* Si-doped GaN (P63mc, 6.25% of N sites substituted, 2.7×10²¹ cm⁻³), periodically doped with neutral impurities, r2SCAN cell parameters from before doping, excluding SOC: TASK on r2SCAN geometries (remark: not checked against measurements; the valence band edge is ill-defined) calculated mean energy of the third-lowest minority-spin impurity band in the gap (above the valence band edge) 1.61 eV, calculated bottom of the third-lowest minority-spin impurity band in the gap (above the valence band edge) 0.83 eV, calculated top of the third-lowest minority-spin impurity band in the gap (above the valence band edge) 2.21 eV, filling of the third-lowest minority-spin impurity band in the gap 39 %, share on Si of the third-lowest minority-spin impurity band in the gap 25 %, share on Si's neighbors of the third-lowest minority-spin impurity band in the gap 33 %
* 4H-SiC (P63mc) with Ga on 1.56% of the C sites (7.6×10²⁰ cm⁻³), periodic array of neutral dopants, site beside 4 Si (hexagonal), at the undoped r2SCAN lattice, site symmetry 3m, no spin-orbit coupling: HSE06 on r2SCAN geometries (remark: not checked against measurements; another form is close in energy, and other methods may prefer it) calculated mean energy of the third-lowest minority-spin impurity band in the gap (above the valence band edge) 1.66 eV, calculated bottom of the third-lowest minority-spin impurity band in the gap (above the valence band edge) 1.63 eV, calculated top of the third-lowest minority-spin impurity band in the gap (above the valence band edge) 1.76 eV, filling of the third-lowest minority-spin impurity band in the gap 25 %, share on Ga of the third-lowest minority-spin impurity band in the gap 30 %, share on Ga's neighbors of the third-lowest minority-spin impurity band in the gap 25 %